{"compound": "Sn3GeO8", "space_group": "Pmmm", "method": "PBEsol", "remark": "doubtful: it includes the strain energy of another functional's geometry", "energy per atom referenced to the Immm atomic arrangement [meV/atom]": 18.60}
{"compound": "WMoO₆", "system": "free-standing 2D crystal", "method": "HSE06@PBE", "calculated smallest valence-to-conduction band gap at the same k-point [eV]": 3.860}
{"compound": "Ruddlesden-Popper dibarium stannate", "space_group": "I4/mmm", "system": "-3.6% biaxial strain in the (001) plane", "method": "PBE", "strain energy per atom [meV/atom]": 27.91, "avg. in-plane stress (+ = tension) [GPa]": -7.772}
{"compound": "WSnS₄", "space_group": "Pmma", "system": "-0.5% uniaxial strain along [010]", "method": "LDA", "remark": "doubtful", "mean density of states in a window of roughly ±0.4 eV centred on EF [states/eV per atom]": 0.336}
{"compound": "Al₂NP", "space_group": "P3m1", "method": "AM05", "lowest optical-branch frequency at the BZ center (negative for an imaginary mode) [1/cm]": 144.2}
{"compound": "zinc-blende BP", "space_group": "F-43m", "system": "+0.75% biaxial strain in the (001) plane", "method": "PBEsol", "strain energy per atom [meV/atom]": 1.544, "avg. in-plane stress (+ = tension) [GPa]": 2.759}
{"compound": "HfAgGe", "space_group": "I4/mmm", "method": "PBE", "mean density of states in a window of roughly ±0.2 eV centred on EF [states/eV per atom]": 0.251}
{"compound": "Sb2Se3", "space_group": "Pnma", "system": "+1% biaxial strain in the (100) plane", "method": "PBE+D3(BJ)", "harmonic average of the effective mass of holes over crystal directions [m_e]": 0.451, "strain energy per atom [meV/atom]": 1.261, "avg. in-plane stress (+ = tension) [GPa]": 0.783}